{"compound": "Sc₂CF₂", "space_group": "#164", "system": "sheet, 4 ML", "method": "HSE06+D3", "calculated minimum direct band gap [eV]": 2.394}